With PBEsol ΔSCF on r²SCAN geometries, we obtain for a native O interstitial in ZnGaInO4 (space group No. 10) (Ga and Zn ordered in rows, charge -2, atom: Ga with 5 O at 1.87 to 1.98 Å, 1.9 Å from the defect) (remark: such values missed their lab check, which had only other elements) a core-level Ga 2p binding-energy shift (relative to the perfect crystal) of -1.02 eV.